LDA predicts that wurtzite BeO with Zn on 4.17% of the cation sites (stress-free, one quasi-random Be46Zn2O48 cell, single domain) (remark: not checked against measurements) has a d$_{33}$ of 1.3 pm/V, a d$_{31}$ of -0.7 pm/V, a d$_{15}$ of -1.0 pm/V and a d33,f piezo coefficient of a clamped thin film (c-axis direction) of 1.01 pm/V. PBEsol gives polar orthorhombic (Pca21) ZrO2 with Ca on 9.38% of the cation sites and compensating vacancies on 4.69% of the O sites (stress-free, one quasi-random Zr29Ca3O61 cell, single domain, axis 1 the long one and 3 along the polarization as counted from fluorite) (remark: not checked against measurements; the polar phase is strongly distorted; uncertain, as one strain is very soft; functionals disagree widely) a d$_{33}$ of -1.6 pm/V. PBEsol predicts that charge-compensated La/Al co-doped polar orthorhombic ZrO$_2$ (Pca2_1) with La on 6.25% and Al on 6.25% of cation sites and vacancies on 3.12% of O sites (stress-free, one quasi-random Zr28La2Al2O62 cell, single domain, axis 1 the long one and 3 along the polarization as counted from fluorite) (remark: not checked against measurements; the polar phase is strongly distorted) has a d$_{33}$ of -3.4 pm/V, a d$_{31}$ of 7.9 pm/V, a d$_{32}$ of -9.1 pm/V, a d$_{15}$ of 4.3 pm/V, a d$_{24}$ of 23.0 pm/V and a d33,f piezo coefficient of a clamped thin film (c-axis direction) of -4.15 pm/V. PBEsol gives polar orthorhombic (Pca21) Hf$_{0.5}$Zr$_{0.5}$O$_2$ with Eu on 6.25% of the cation sites and compensating vacancies on 1.56% of the O sites (stress-free, one quasi-random Hf15Zr15Eu2O63 cell, single domain, axis 1 the long one and 3 along the polarization as counted from fluorite) (remark: not checked against measurements) a d$_{33}$ of -2.5 pm/V, a d$_{31}$ of -1.8 pm/V, a d$_{32}$ of -2.8 pm/V, a d$_{15}$ of -2.7 pm/V, a d$_{24}$ of 8.6 pm/V and a d33,f piezo coefficient of a clamped thin film (c-axis direction) of -4.05 pm/V. PBEsol gives polar orthorhombic (Pca21) HfO2 with Y on 6.25% of the cation sites, compensating vacancies on 1.56% of the O sites and uncompensated vacancies on 3.12% of the O sites (stress-free, one quasi-random Hf30Y2O61 cell, single domain, axis 1 the long one and 3 along the polarization as counted from fluorite) (remark: not checked against measurements; an electronic state is unsure) a d$_{33}$ of -2.9 pm/V, a d$_{31}$ of -1.7 pm/V, a d$_{32}$ of -1.7 pm/V, a d$_{15}$ of -2.0 pm/V, a d$_{24}$ of 7.2 pm/V and a d33,f piezo coefficient of a clamped thin film (c-axis direction) of -4.06 pm/V. HSE06 predicts that wurtzite ZnO with Li on 16.7% of the cation sites and In on 16.7% of the cation sites (stress-free, one quasi-random Zn32Li8In8O48 cell, single domain) (remark: the same calculation in r2SCAN+rVV10 missed its lab check) has a d$_{33}$ of 27.0 pm/V, a d$_{31}$ of -11.5 pm/V, a d$_{15}$ of -11.3 pm/V and a d33,f piezo coefficient of a clamped thin film (c-axis direction) of 12.60 pm/V. HSE06 gives In-doped wurtzite AlN with In on 41.7% of cation sites (stress-free, one quasi-random Al28In20N48 cell, single domain) (remark: the same calculation in r2SCAN+rVV10 missed its lab check) a d$_{33}$ of 5.6 pm/V, a d$_{31}$ of -2.6 pm/V, a d$_{15}$ of -4.5 pm/V and a d33,f piezo coefficient of a clamped thin film (c-axis direction) of 3.91 pm/V. LDA gives Gd-doped wurtzite GaN with Gd on 8.33% of cation sites (stress-free, one quasi-random Ga44Gd4N48 cell, single domain) (remark: the same calculation in r2SCAN+rVV10 missed its lab check) a d$_{33}$ of 4.8 pm/V, a d$_{31}$ of -2.3 pm/V, a d$_{15}$ of -3.9 pm/V and a d33,f piezo coefficient of a clamped thin film (c-axis direction) of 3.24 pm/V. r2SCAN gives AlN (wurtzite), Sr content 8.33% and Hf content 8.33% of cation sites (stress-free, one quasi-random Al40Sr4Hf4N48 cell, single domain) (remark: the same calculation in r2SCAN+rVV10 missed its lab check) a d$_{33}$ of 7.0 pm/V, a d$_{31}$ of -3.0 pm/V, a d$_{15}$ of -3.8 pm/V and a d33,f piezo coefficient of a clamped thin film (c-axis direction) of 4.83 pm/V. HSE06 gives AlN (wurtzite), Y content 8.33% of all cation sites, adjacent basal planes filled in turn by Y (stress-free, Al44Y4N48 cell, single domain) (remark: the same calculation in r2SCAN+rVV10 missed its lab check) a d$_{33}$ of 6.7 pm/V, a d$_{31}$ of -2.8 pm/V, a d$_{15}$ of -4.1 pm/V and a d33,f piezo coefficient of a clamped thin film (c-axis direction) of 4.78 pm/V. r2SCAN+rVV10 predicts that polar orthorhombic (Pca21) ZrO$_2$ with Co on 3.12% of the cation sites and compensating vacancies on 1.56% of the O sites (stress-free, one quasi-random Zr31CoO63 cell, single domain, axis 1 the long one and 3 along the polarization as counted from fluorite) (remark: not checked against measurements) has a d$_{33}$ of -2.3 pm/V, a d$_{31}$ of -2.3 pm/V, a d$_{32}$ of -3.6 pm/V, a d$_{15}$ of -3.1 pm/V, a d$_{24}$ of 8.6 pm/V and a d33,f piezo coefficient of a clamped thin film (c-axis direction) of -4.14 pm/V. PBEsol predicts that GaN (wurtzite), Mg content 4.17% and Ta content 2.08% of cation sites (stress-free, one quasi-random Ga45Mg2TaN48 cell, single domain) (remark: the same calculation in r2SCAN+rVV10 missed its lab check) has a d$_{33}$ of 3.2 pm/V, a d$_{31}$ of -1.6 pm/V, a d$_{15}$ of -3.3 pm/V and a d33,f piezo coefficient of a clamped thin film (c-axis direction) of 2.31 pm/V. LDA predicts that polar orthorhombic (Pca21) HfO2 with Sc on 12.5% of the cation sites and compensating vacancies on 3.12% of the O sites (stress-free, one quasi-random Hf28Sc4O62 cell, single domain, axis 1 the long one and 3 along the polarization as counted from fluorite) (remark: not checked against measurements) has a d$_{33}$ of -1.9 pm/V, a d$_{31}$ of 0.1 pm/V, a d$_{32}$ of -1.7 pm/V, a d$_{15}$ of 0.1 pm/V, a d$_{24}$ of 8.4 pm/V and a d33,f piezo coefficient of a clamped thin film (c-axis direction) of -2.51 pm/V. r2SCAN gives Sr-doped wurtzite Zn$_{0.67}$Mg$_{0.33}$O with Sr on 8.33% of cation sites (stress-free, one quasi-random Zn28Mg16Sr4O48 cell, single domain) (remark: the same calculation in r2SCAN+rVV10 missed its lab check) a d$_{33}$ of 18.2 pm/V, a d$_{31}$ of -8.0 pm/V, a d$_{15}$ of -12.4 pm/V and a d33,f piezo coefficient of a clamped thin film (c-axis direction) of 9.02 pm/V. LDA predicts that wurtzite GaN with Gd on 41.7% of the cation sites (stress-free, one quasi-random Ga28Gd20N48 cell, single domain) (remark: the same calculation in r2SCAN+rVV10 missed its lab check) has a d$_{33}$ of 20.0 pm/V, a d$_{31}$ of -9.3 pm/V, a d$_{15}$ of -7.8 pm/V and a d33,f piezo coefficient of a clamped thin film (c-axis direction) of 8.76 pm/V. PBEsol gives wurtzite ZnO:Ti with 4.17% cation-site substitution and 4.17% of cation sites vacant for charge compensation (stress-free, one quasi-random Zn44Ti2O48 cell, single domain) (remark: the same calculation in r2SCAN+rVV10 missed its lab check) a d$_{33}$ of 13.7 pm/V, a d$_{31}$ of -6.7 pm/V, a d$_{15}$ of -13.1 pm/V and a d33,f piezo coefficient of a clamped thin film (c-axis direction) of 6.94 pm/V. PBEsol gives Y-doped wurtzite Al$_{0.83}$Sc$_{0.17}$N with Y on 8.33% of cation sites (stress-free, one quasi-random Al36Sc8Y4N48 cell, single domain) (remark: the same calculation in r2SCAN+rVV10 missed its lab check) a d$_{33}$ of 17.5 pm/V, a d$_{31}$ of -6.7 pm/V, a d$_{15}$ of -3.5 pm/V and a d33,f piezo coefficient of a clamped thin film (c-axis direction) of 10.14 pm/V. r2SCAN+rVV10 predicts that w-GaN with 6.25% O on the anion sublattice and 2.08% compensating vacancies on the cation sublattice (stress-free, Ga47N45O3 cell, single domain) (remark: this method missed its lab check) has a d$_{33}$ of 2.8 pm/V, a d$_{31}$ of -1.5 pm/V, a d$_{15}$ of -3.6 pm/V and a d33,f piezo coefficient of a clamped thin film (c-axis direction) of 2.01 pm/V. r2SCAN+rVV10 predicts that AlN (wurtzite), Zn content 12.5% and W content 4.17% of cation sites (stress-free, one quasi-random Al40Zn6W2N48 cell, single domain) (remark: this method missed its lab check) has a d$_{33}$ of 6.6 pm/V, a d$_{31}$ of -2.6 pm/V, a d$_{15}$ of -2.8 pm/V and a d33,f piezo coefficient of a clamped thin film (c-axis direction) of 4.83 pm/V. PBEsol gives GaN (wurtzite), Ca content 8.33% and Sn content 8.33% of cation sites (stress-free, one quasi-random Ga40Ca4Sn4N48 cell, single domain) (remark: the same calculation in r2SCAN+rVV10 missed its lab check) a d$_{33}$ of 4.7 pm/V, a d$_{31}$ of -2.3 pm/V, a d$_{15}$ of -4.5 pm/V and a d33,f piezo coefficient of a clamped thin film (c-axis direction) of 3.29 pm/V. r2SCAN predicts that polar orthorhombic (Pca21) HfO2 with Al on 6.25% of the cation sites and compensating vacancies on 1.56% of the O sites, with the dopants filling adjacent cation planes in turn, normal to the polar phase's c axis (stress-free, Hf30Al2O63 cell, single domain, axis 1 the long one and 3 along the polarization as counted from fluorite) (remark: not checked against measurements) has a d$_{33}$ of -2.5 pm/V, a d$_{31}$ of -7.7 pm/V, a d$_{32}$ of -0.5 pm/V, a d$_{15}$ of -8.1 pm/V, a d$_{24}$ of 6.0 pm/V and a d33,f piezo coefficient of a clamped thin film (c-axis direction) of -4.15 pm/V. r2SCAN+rVV10 predicts that polar orthorhombic (Pca21) ZrO2 with Y on 6.25% of the cation sites, Ce on 3.12% of the cation sites and compensating vacancies on 1.56% of the O sites (stress-free, one quasi-random Zr29Y2CeO63 cell, single domain, axis 1 the long one and 3 along the polarization as counted from fluorite) (remark: not checked against measurements) has a d$_{33}$ of -2.5 pm/V, a d$_{31}$ of -1.0 pm/V, a d$_{32}$ of -3.6 pm/V, a d$_{15}$ of -1.6 pm/V, a d$_{24}$ of 9.2 pm/V and a d33,f piezo coefficient of a clamped thin film (c-axis direction) of -4.03 pm/V. r2SCAN gives polar orthorhombic (Pca21) ZrO$_2$ with Tm on 18.8% of the cation sites and compensating vacancies on 4.69% of the O sites (stress-free, one quasi-random Zr26Tm6O61 cell, single domain, axis 1 the long one and 3 along the polarization as counted from fluorite) (remark: not checked against measurements; the polar phase is strongly distorted; functionals disagree widely) a d$_{33}$ of 1.4 pm/V and a d33,f piezo coefficient of a clamped thin film (c-axis direction) of 0.64 pm/V. r2SCAN+rVV10 predicts that polar orthorhombic (Pca21) ZrO$_2$ with Dy on 12.5% of the cation sites and compensating vacancies on 3.12% of the O sites (stress-free, one quasi-random Zr28Dy4O62 cell, single domain, axis 1 the long one and 3 along the polarization as counted from fluorite) (remark: not checked against measurements; a more distorted form of the stress-free polar phase is lower) has a d$_{33}$ of -2.2 pm/V, a d$_{31}$ of 1.3 pm/V, a d$_{32}$ of -3.2 pm/V, a d$_{15}$ of 0.5 pm/V, a d$_{24}$ of 11.4 pm/V and a d33,f piezo coefficient of a clamped thin film (c-axis direction) of -2.91 pm/V.